Calculated properties

compound; space group; case; functional; remark; result
Si0.5Ge0.5(100)-(2×1) precovered with 1 ML H (one per dimer atom), after adsorptive uptake of 13.1 O/nm²; -; 1.23 nm² cell; rev-vdW-DF2//r2SCAN+rVV10; "a rebuilt layer, which a real surface needn't reach; one random arrangement of the alloy; r2SCAN+rVV10 missed its lab check on level shifts"; shift of the vacuum level from the unmodified surface, relative to the potential deep in the slab 0.40 eV
gas-phase dissociative ionization e⁻ + Ru(CO)(tBu-dad) → Ru(CO) + tBu-dad⁺ + 2 e⁻; -; tBu-dad: 1,4-di-tert-butyl-1,4-diazabutadiene; r2SCAN-D4//ωB97X-D3(BJ); "not checked against measurements; a ground state's spin is unsure"; reaction threshold energy from thermochemistry at 0 K 11.07 eV
aqueous oxidation of the Si-Sb bond of Si(OH)3-SbH2 (a cluster model of antimony-doped silicon) by H2O2; -; 3 further explicit waters, etchant at 1 mol/L, multistep oxidation; LC-ωPBE-D3(BJ)/SMD//B3LYP-D4; this method missed its lab check; "G(reactant complex) − G(separated reactants) at 25 °C 15.6 kJ mol⁻¹; Gibbs energy of the addition intermediate at 25 °C measured from the isolated reactants 78.6 kJ mol⁻¹; ΔG‡ of TS2 measured from the separated reactants at 25 °C (Sb–O formation with Si–Sb and O–O scission and H transfer) 120.3 kJ mol⁻¹; product-complex free energy at 25 °C, referenced to the free reactants -416.8 kJ mol⁻¹"
MgZnSe2; P-4m2; P at an interstitial site (P_i), an ordered alloy, with the pure elements as reservoirs; r2SCAN+rVV10 with HSE06 band edges; "a lower state may be missing; not checked against measurements"; "formation energy with the Fermi level at midgap 2.81 eV; most stable charge state with the Fermi level at midgap 0.00 e"
amorphous InGaZnO4 with 6.9 OH/nm²; -; "reaction O-Ti(NMe2)3* + H2O → O-Ti(NMe2)2(OH)* + HNMe2 (co-reactant's ligand exchange; following O-H* + Ti(NMe2)4 → O-Ti(NMe2)3* + HNMe2; the grafted Ti is bonded to two O of the surface), 1.16 nm² cell"; r2SCAN+rVV10; "this method missed its lab check on barriers; a higher saddle may lie on the way; one patch of a glass that a learned potential made; the path ends above the lowest product, and the step's own rise may be far lower"; energetic span of the reaction path, desorption included (largest rise from any state to a later one) 1.06 eV
(001)-oriented monoclinic HfO2 on amorphous SiO2; -; "Si atom (bonded to 3 O at 1.62 to 1.68 Å and 1 Si at 2.60 Å; 1.4 Å from the defect's centre; 3.2 Å into the amorphous SiO2 from the interface) at an O vacancy (charge 0; 3.4 Å into the amorphous SiO2 from the interface) in a stack"; HSE06 ΔSCF; "atoms' shifts narrowly missed their lab check; one small model of the interface; the frozen core made Si's shifts 12% too large in test molecules"; Si 2p chemical shift relative to the same atom in the absence of the defect -0.65 eV
α-cristobalite SiO2(101) with 4.9 single silanols per nm²; -; band of the Si-O stretch of OH bonded to Ir and Si (one mode per cell) at the reacting site after the step O-H* + Ir(EtCp)(cod) → O-Ir(cod)* + EtCpH (cod = 1,5-cyclooctadiene), 1.6 nm² cell; rev-vdW-DF2; "such values missed their lab check in r2SCAN+rVV10; the product may have lower forms"; harmonic vibrational wavenumber ν̃ 818 cm⁻¹
NH2/NH-terminated β-Si3N4(0001) (6.0 and 6.0 nm⁻², respectively); -; "etch step (*N)2TiF2 + HF(g) + H2O(g) → (*N)TiF3 + *NH + H2O(g) (HF breaking the Ti-N back bond, with H2O as the proton's relay; once the site has reacted with 1 HF; Ti in place of the reacting Si atom; the site also has a dative bond to *NH2), 1.50 nm² cell"; transition-state theory on HSE06-D3(BJ)//r2SCAN+rVV10; r2SCAN+rVV10 missed its lab check on barriers; "log10 of the rate coefficient in s⁻¹ for crossing the activation barrier from the adsorbed state, 25 °C -2.7; log10 of the rate coefficient in s⁻¹ for crossing the activation barrier from the adsorbed state, 250 °C 3.4; log10 of the rate coefficient in s⁻¹ for crossing the activation barrier from the adsorbed state, 600 °C 6.6"
charge-compensated La-doped tetragonal ZrO2 (P42/nmc) with La on 6.25% of cation sites and vacancies on 1.56% of O sites; -; clamped to the polar phase's (111) plane at -2% biaxial strain, in its own lowest orientation, one quasi-random Zr30La2O63 cell; HSE06 on r2SCAN+rVV10 geometries; the same calculation in r2SCAN+rVV10 missed its lab check; relative energy (polar Pca2_1 film = 0) -19.1 meV per formula unit
diamond cubic Si; Fd-3m; Al on Si's site next to interstitial C, net spin 1 μB at charge 0 and 0 μB at charge -1, in a metastable form at charge -1; HISS; such values missed their lab check; "energy released on relaxing charge state 0 from the equilibrium geometry of charge state -1 to its own 0.13 eV; S (q = 0, from the q = -1 geometry) 3.5; effective mode energy in charge state 0, one-dimensional 0/-1 configuration coordinate 36 meV; energy released on relaxing charge state -1 from the equilibrium geometry of charge state 0 to its own 0.13 eV; S (q = -1, from the q = 0 geometry) 3.4; effective mode energy in charge state -1, one-dimensional 0/-1 configuration coordinate 38 meV"
Sn adatom on Ir(111); -; -; RPBE; the same calculation in r2SCAN+rVV10 missed its lab check on metal adatoms; adatom adsorption energy E_ads (gas-phase atom as zero, negative if bound) -4.079 eV
H_i near the a-Y2O3/a-SiO2 interface; -; 3.8 Å into the amorphous Y2O3 from interface 1, bonded to 1 O at charge +2, bonded to 3 Y at charge -1; TASK; "one site in one model; its depth differs with its charge; the same calculation in HSE06 missed its lab check"; (+1/-1) charge transition level above the a-Y2O3 VBM 2.32 eV